DFT results

Task: estimate the HSE06-D3(BJ)//r2SCAN+rVV10 result for HfCl4 adsorbed on methylated a-SiO<sub>2</sub> (SiOCH model) with 2.8 Si-CH<sub>3</sub> and 1.4 OH per nm² (in-plane cell area 1.45 nm²) (remark: not checked against measurements; one patch of a glass that a learned potential made; the slab may have a lower form).
Answer: molecular E<sub>ads</sub>, negative for exothermic adsorption -1.08 eV